Hg2Zn3Te5 [Cm], neutral Te interstitial, 30-atom cell, from the pure elements | DFT (PBEsol) | E_f: 1.79 eV
famatinite-type GaIn3As4, neutral point defect V_{Ga}, 32-atom supercell, elemental reference states | r²SCAN-L | E_f: 3.38 eV
Pd2Nb5 [I4/mmm, tetragonal], neutral point defect H_{i}, niobium-rich, 35 atoms/cell | HSE06 hybrid DFT (remark: doubtful: it includes the strain energy of another functional's geometry) | E_f: -0.53 eV
NaAgV2O4F4 [P2/c], neutral Ag vacancy, 48-atom cell, from the pure elements | DFT (PBEsol) | E_f: 1.16 eV
BiPtBaO6 [P312, trigonal], neutral point defect Cu_{i}, 27-atom supercell, elemental reference states | HSE06 hybrid DFT (remark: doubtful: it includes the strain energy of another functional's geometry) | E_f: -4.02 eV
Cd8S7Se [Pmm2, orthorhombic], neutral point defect S_{Cd} (site 5 of 6), 32-atom supercell, elemental reference states | DFT (PBEsol) | E_f: 3.01 eV
Sb2SSeI2 [Pm], neutral S-on-I antisite (3-fold site), 24-atom cell, from the pure elements | DFT-LDA | E_f: 1.33 eV
Zr6SnBi2 [P31m], neutral Zr vacancy (4-fold site), 27-atom cell, from the pure elements | r²SCAN+SOC (remark: doubtful: it includes the strain energy of another functional's geometry) | E_f: 0.86 eV
MoTiW2S8 [P3m1, trigonal], neutral point defect W_{Ti}, 48-atom supercell, elemental reference states | r²SCAN+D3(BJ)+SOC (remark: doubtful: it includes the strain energy of another functional's geometry) | E_f: 1.92 eV
Ti3ZrN [Pm-3m, cubic], neutral point defect Zr_{Ti}, 40-atom supercell, elemental reference states | DFT (PBEsol) | E_f: 0.24 eV
AuSrBa2 [P4/mmm, tetragonal], neutral point defect Au_{i}, 32-atom supercell, elemental reference states | HSE06 hybrid DFT (remark: doubtful: it includes the strain energy of another functional's geometry) | E_f: -1.52 eV
Zr7C3N4 [Cm, monoclinic], neutral point defect V_{Zr} (site 1 of 7), 42-atom supercell, elemental reference states | DFT (PBEsol) | E_f: 6.59 eV
Sb4Se3 [R-3m, rhombohedral], neutral point defect V_{Sb} (3-fold site), antimony-rich, 28 atoms/cell | HSE06+D3(BJ) (remark: doubtful: it includes the strain energy of another functional's geometry) | E_f: 2.49 eV
Ge2Sb4STe7 [Cm, monoclinic], neutral point defect S_{Ge} (6-fold site), 42-atom supercell, elemental reference states | HSE06 hybrid DFT (remark: doubtful: it includes the strain energy of another functional's geometry) | E_f: 1.18 eV
Zn2Cd4S5Te [Cm, monoclinic], neutral point defect V_{Cd} (site 1 of 4), 24-atom supercell, elemental reference states | r2SCAN meta-GGA | E_f: 3.83 eV
HgBa2AsSb [P-1, triclinic], neutral point defect V_{Ba} (3-fold site), 30-atom supercell, elemental reference states | r²SCAN+D3(BJ) | E_f: 5.01 eV
ZnRh9Nb2 [P4/mmm, tetragonal], neutral point defect V_{Rh} (site 1 of 4), 48-atom supercell, elemental reference states | r²SCAN+SOC (remark: doubtful: it includes the strain energy of another functional's geometry) | E_f: 2.08 eV
Y4As3Sb [Cmmm, orthorhombic], neutral point defect V_{As} (site 1 of 2), 32-atom supercell, elemental reference states | r²SCAN+SOC (remark: doubtful: it includes the strain energy of another functional's geometry) | E_f: 3.98 eV
SnSiO3 [R-3], neutral Sn interstitial, 30-atom cell, from the pure elements | DFT (PBEsol) | E_f: 2.16 eV
VHf4S9Te [P3m1, trigonal], neutral point defect Va_{S} (site 2 of 9), 45-atom supercell, elemental reference states | r²SCAN+D3(BJ) (remark: doubtful: the cells may differ in a second way, such as a distortion that only some of them made, so their differences needn't come from the stated change) | E_f: 4.53 eV
Al3GaPAs3 [P3m1, trigonal], neutral point defect P_{Ga}, 32-atom supercell, elemental reference states | DFT (PBEsol) | E_f: 2.15 eV
CuPt-ordered Ga2PAs [R3m], neutral Ga-on-P antisite, 28-atom cell, from the pure elements | PBEsol+D3(BJ) | E_f: 2.41 eV
Ni2PdMn [P4/mmm, tetragonal], neutral point defect C_{i}, 32-atom supercell, elemental reference states | r2SCAN meta-GGA | E_f: 0.50 eV
Zr6ScN8 [Fm-3m, cubic], neutral point defect V_{N} (6-fold site), 30-atom supercell, elemental reference states | MS-PBEl (remark: doubtful: it includes the strain energy of another functional's geometry) | E_f: 3.71 eV
Ni2ZrLaGe2 [P-3m1, trigonal], neutral point defect V_{Ni}, 24-atom supercell, elemental reference states | r2SCAN meta-GGA | E_f: 1.05 eV
Mg2IrCuO6 [R3], neutral Cu vacancy, 40-atom cell, from the pure elements | r²SCAN+SOC (remark: doubtful: it includes the strain energy of another functional's geometry) | E_f: 3.17 eV
Al3Co2Nb [P4/mmm, tetragonal], neutral point defect Nb_{Al} (8-fold site), 24-atom supercell, elemental reference states | MACE-MPA-0 (machine-learned potential) | E_f: 1.14 eV
SiGe [P-1, triclinic], neutral point defect Li_{i}, silicon-rich, 32 atoms/cell | MACE-MPA-0 (machine-learned potential) | E_f: -0.01 eV
Sn3Sb4 [P-43m, cubic], neutral point defect Sb_{i}, antimony-rich, 28 atoms/cell | HSE06 hybrid DFT (remark: doubtful: it includes the strain energy of another functional's geometry) | E_f: 2.20 eV
CuRh3Ca2Sb4 [P-4m2, tetragonal], neutral point defect H_{i}, 30-atom supercell, elemental reference states | HSE06 hybrid DFT (remark: doubtful: it includes the strain energy of another functional's geometry) | E_f: 0.25 eV
Au3Ir2Hf3 [P-62m, hexagonal], neutral point defect Hf_{Ir}, 24-atom supercell, elemental reference states | r²SCAN+D3(BJ) (remark: doubtful) | E_f: 3.64 eV
ZnHg3S2Se2 [Cmm2, orthorhombic], neutral point defect Hg_{Zn}, 32-atom supercell, elemental reference states | SevenNet-l3i5 (machine-learned potential) | E_f: 1.14 eV